First-principles data

At the DFT-r2SCAN level, the (010) surface of Ti3N2 (titanium nitride) (Immm) shows a surface energy γ of 1.84 J/m2.

At the DFT-r2SCAN level, MnFe4SiB2 (C2/m) shows an average volume per atom of 10.0 Å³/atom.

At the r²SCAN+U, scaled to measurement level, β-Mg2P2O7 (C2/m) shows a Mn²⁺ emission energy (r2SCAN+U) of 1.91 eV.

According to DFT-HSE06, Sr2(O2)F2 (C2/m) has a theoretical minimum direct energy gap of 5.46 eV, a density of 4.35 g/cc and an E_compound − E_competing phases of 19 meV per atom.

According to DFT-r2SCAN, AgIn5S8 (F-43m) has a formation energy per atom of -0.72 eV/atom.

At the DFT-HSE06 level, CaRh2O4 (calcium rhodium oxide) (Pnma) shows a theoretical minimum direct energy gap of 2.77 eV and a theoretical band gap in the presence of spin-orbit coupling of 2.76 eV.

According to the study of a defect (r²SCAN, against HSE06's band edges), Co on Y's site in YSc3O6 (Ia-3) has a defect formation energy for a midgap Fermi level, minimized over the allowed atomic chemical potentials of 0.63 eV.

At the the study of adsorption in BEEF-vdW (on RPBE's structures) level, the HfTeSe(001) surface (P2_1/m) (slab: large) shows a BEEF-vdW ensemble uncertainty in the H adsorption energy of 0.09 eV.

According to DFT-r2SCAN, Zr2Ni2GaSb (zirconium nickel gallium antimonide) (I-42d) has a net magnetic moment μ of 0.00 μ_B/atom.

At the DFT-r2SCAN level, Ag2Al5 intermetallic (R-3m) shows an average volume per atom of 16.3 Å³/atom.

According to r²SCAN, from the elastic constants, Hf3Ge2 (hafnium germanide) (P4/mbm) has a polycrystalline P-wave velocity VP of 4.71 km/s, a polycrystalline transverse sound velocity of 2.78 km/s and a Debye characteristic temperature from elastic data of 344 K.

At the DFT-r2SCAN level, SrRhTeO6 (P312) shows a shear elastic modulus of 47 GPa and an elastic modulus of 122 GPa.